Calculated properties

formula  system  theory  remark  result
tetragonal P42/nmc Hf<sub>0.5</sub>Zr<sub>0.5</sub>O<sub>2</sub> with Si substituting 6.25% of the cations  polar-phase (001) in-plane lattice, ε<sub>∥</sub> = -1%, this phase in its lowest-energy epitaxial orientation, single quasirandom Hf<sub>15</sub>Zr<sub>15</sub>Si<sub>2</sub>O<sub>64</sub> supercell  r²SCAN+rVV10  this method missed its lab check; the tetragonal cell is distorted, and is tetragonal only on average  ε<sub>r</sub>^S (static, mean) 29.7; clamped out-of-plane static dielectric constant with the c axis lying in the film plane 33.6; smallest eigenvalue of the static ε<sub>r</sub> tensor at zero strain change 18.9; second-largest principal static permittivity at constant strain 33.2; maximum principal static dielectric constant, strain-clamped 36.9
anatase-type TiO<sub>2</sub> with Ti-site co-doping by 2 Y and 1 W per 8 formula units  stress-free P1 cell, most stable atomic arrangement found, axes from the ideal anatase lattice (a ≤ b), evaluated for a single domain at 0 K with strain clamped  DFT-LDA  the same calculation in r2SCAN+rVV10 missed its lab check; the anatase cell is partly reconstructed; a very soft mode makes the permittivity uncertain along one axis; functionals disagree over twofold along one direction; the cell is polar, so this may be a frozen ferroelectric's response  ⟨ε<sub>s</sub>⟩ 84.9; static relative permittivity along the a axis 28.1; static dielectric tensor component ε<sub>bb</sub> 209; static dielectric tensor component ε<sub>cc</sub> 17.5
P42/nmc tetragonal HfO<sub>2</sub>, Y on 12.5% of cation sites, compensating O vacancies on 3.12% of O sites  zero pressure, one Hf<sub>28</sub>Y<sub>4</sub>O<sub>62</sub> SQS  r²SCAN+rVV10  this method missed its lab check; the tetragonal cell is distorted, and is tetragonal only on average; the cell is held, and may deform if free  ε<sub>r</sub>^S (static, mean) 33.6; smallest eigenvalue of the static ε<sub>r</sub> tensor at zero strain change 28.4; second-largest principal static permittivity at constant strain 31.9; maximum principal static dielectric constant, strain-clamped 40.6
In,Nb-codoped polar orthorhombic HfO<sub>2</sub> (Pca2₁) with 3.12% In and 3.12% Nb on the cation sites  zero pressure, one Hf<sub>30</sub>InNbO<sub>64</sub> SQS  r²SCAN+rVV10  -  ε<sub>r</sub>^S (static, mean) 21.4; clamped static relative permittivity along a (long axis) 19.2; static dielectric tensor component ε<sub>22</sub> at constant strain 23.3; ε<sub>33</sub>^S (static, polar axis c) 21.8
gallium-doped ZrO<sub>2</sub>, monoclinic P21/c polymorph, 6.25% cation-site substitution, 1.56% of O sites vacant as compensation  polar-phase (001) in-plane lattice, ε<sub>∥</sub> = +2%, this phase in its lowest-energy epitaxial orientation, single quasirandom Zr<sub>30</sub>Ga<sub>2</sub>O<sub>63</sub> supercell  GGA-PBEsol  not checked against measurements  ε<sub>r</sub>^S (static, mean) 20.3; low-frequency clamped dielectric constant normal to the film, long and twofold axes in-plane 22.7; average high-frequency dielectric constant ε<sub>∞</sub> 5.21; smallest eigenvalue of the static ε<sub>r</sub> tensor at zero strain change 17.3; second-largest principal static permittivity at constant strain 20.6; maximum principal static dielectric constant, strain-clamped 22.8
Ba-substituted perovskite SrTiO<sub>3</sub> (3 Ba on Sr sites per 4 formula units)  lowest arrangement found, (111) film at +2% biaxial strain, space group Pm, pseudocubic axes a ≤ b ≤ c, single domain at 0 K and fixed strain  r²SCAN+rVV10 with PBEsol's Born charges and ε∞  this method missed its lab check; for one orientation of the dopants; the cell is polar, so this may be a frozen ferroelectric's response; omits the quantum motion that keeps real SrTiO3 non-polar  ⟨ε<sub>s</sub>⟩ 42.4; static ε<sub>r</sub> perpendicular to the film surface 41.9; static relative permittivity along the a axis 40.5; static dielectric tensor component ε<sub>bb</sub> 43.4; static dielectric tensor component ε<sub>cc</sub> 43.4
tetragonal ZrO<sub>2</sub>:Ga,Nb (P42/nmc, 3.12% Ga and 3.12% Nb relative to all cations)  zero pressure, one Zr<sub>30</sub>GaNbO<sub>64</sub> SQS  r²SCAN+rVV10  this method missed its lab check  ε<sub>r</sub>^S (static, mean) 50.5; smallest eigenvalue of the static ε<sub>r</sub> tensor at zero strain change 18.4; second-largest principal static permittivity at constant strain 65.9; maximum principal static dielectric constant, strain-clamped 67.1
tetragonal (P42/nmc) HfO2 with Sc on 6.25% of the cation sites and compensating vacancies on 1.56% of the O sites  clamped to the polar phase's (111) plane at +2% biaxial strain, in its own lowest orientation, one quasi-random Hf30Sc2O63 cell  DFT-LDA  the same calculation in r2SCAN+rVV10 missed its lab check; the tetragonal cell is distorted, and is tetragonal only on average  ε<sub>r</sub>^S (static, mean) 33.4; static ε<sub>zz</sub> at fixed strain, z along the film normal and the fourfold axis at about 55° to z 27.5; smallest eigenvalue of the static ε<sub>r</sub> tensor at zero strain change 20.3; second-largest principal static permittivity at constant strain 32.6; maximum principal static dielectric constant, strain-clamped 47.3
tetragonal HfO<sub>2</sub>:Lu,Ta (P42/nmc, 6.25% Lu and 6.25% Ta relative to all cations)  zero pressure, one Hf<sub>28</sub>Lu<sub>2</sub>Ta<sub>2</sub>O<sub>64</sub> SQS  r2SCAN meta-GGA  the same calculation in r2SCAN+rVV10 missed its lab check; the tetragonal cell is distorted, and is tetragonal only on average; functionals disagree widely  ε<sub>r</sub>^S (static, mean) 67.0; smallest eigenvalue of the static ε<sub>r</sub> tensor at zero strain change 19.7; second-largest principal static permittivity at constant strain 61.3; maximum principal static dielectric constant, strain-clamped 119.8
anatase-type TiO<sub>2</sub> with Ti-site co-doping by 4 In and 4 Sb per 8 formula units  most stable of the configurations tested, unstressed I-4m2 structure, axes as in ideal anatase with a ≤ b, single-domain constant-strain values at 0 K  r²SCAN+rVV10 with PBEsol's Born charges and ε∞  this method missed its lab check  ⟨ε<sub>s</sub>⟩ 10.0; static relative permittivity along the a axis 10.3; static dielectric tensor component ε<sub>bb</sub> 10.3; static dielectric tensor component ε<sub>cc</sub> 9.44
polar Pca2₁ ZrO<sub>2</sub> containing Sr on 3.12% of cation sites together with compensating O-site vacancies on 1.56% of O sites  (001) film, biaxial strain ε = +3%, one quasi-random cation arrangement in a Zr<sub>31</sub>SrO<sub>63</sub> cell  r²SCAN+rVV10  not checked against measurements  ε<sub>r</sub>^S (static, mean) 29.7; low-frequency dielectric constant along the growth direction at constant strain 31.9; average high-frequency dielectric constant ε<sub>∞</sub> 4.96; clamped static relative permittivity along a (long axis) 22.8; static dielectric tensor component ε<sub>22</sub> at constant strain 34.4; ε<sub>33</sub>^S (static, polar axis c) 31.9
Ti-substituted ZrO<sub>2</sub> (monoclinic, P21/c) with a Ti cation fraction of 6.25%  polar-phase (001) in-plane lattice, ε<sub>∥</sub> = +1%, this phase in its lowest-energy epitaxial orientation, single quasirandom Zr<sub>30</sub>Ti<sub>2</sub>O<sub>64</sub> supercell  GGA-PBEsol  not checked against measurements  ε<sub>r</sub>^S (static, mean) 22.8; clamped out-of-plane static dielectric constant with the long axis normal to the film and the 2-fold axis in-plane 18.3; average high-frequency dielectric constant ε<sub>∞</sub> 5.46; smallest eigenvalue of the static ε<sub>r</sub> tensor at zero strain change 17.9; second-largest principal static permittivity at constant strain 24.8; maximum principal static dielectric constant, strain-clamped 25.7
polar orthorhombic (Pca21) ZrO2 with Ga on 3.12% of the cation sites and F on 1.56% of the anion sites  stress-free, one quasi-random Zr31GaO63F cell  r²SCAN+rVV10  -  ε<sub>r</sub>^S (static, mean) 25.1; clamped static relative permittivity along a (long axis) 21.4; static dielectric tensor component ε<sub>22</sub> at constant strain 26.5; ε<sub>33</sub>^S (static, polar axis c) 27.2
anatase TiO2 with 1 Y for Ti and 1 Sb for Ti in 8 formula units  lowest arrangement found, stress-free, space group Cm, the ideal anatase cell's axes a ≤ b, single domain at 0 K and fixed strain  DFT-LDA  the same calculation in r2SCAN+rVV10 missed its lab check; functionals disagree on whether it's polar; the cell is polar, so this may be a frozen ferroelectric's response  ⟨ε<sub>s</sub>⟩ 48.0; static relative permittivity along the a axis 32.1; static dielectric tensor component ε<sub>bb</sub> 92.6; static dielectric tensor component ε<sub>cc</sub> 19.3
P42/nmc tetragonal HfO<sub>2</sub>, Sm on 6.25% of cation sites, compensating O vacancies on 1.56% of O sites  zero pressure, one Hf<sub>30</sub>Sm<sub>2</sub>O<sub>63</sub> SQS  HSE06 hybrid DFT  the same calculation in r2SCAN+rVV10 missed its lab check; the tetragonal cell is distorted, and is tetragonal only on average  ε<sub>r</sub>^S (static, mean) 33.8; smallest eigenvalue of the static ε<sub>r</sub> tensor at zero strain change 23.5; second-largest principal static permittivity at constant strain 36.3; maximum principal static dielectric constant, strain-clamped 41.6
Lu,Ta-codoped polar orthorhombic HfO<sub>2</sub> (Pca2₁) with 3.12% Lu and 3.12% Ta on the cation sites  zero pressure, one Hf<sub>30</sub>LuTaO<sub>64</sub> SQS  HSE06 hybrid DFT  -  ε<sub>r</sub>^S (static, mean) 21.1; clamped static relative permittivity along a (long axis) 18.6; static dielectric tensor component ε<sub>22</sub> at constant strain 22.9; ε<sub>33</sub>^S (static, polar axis c) 21.7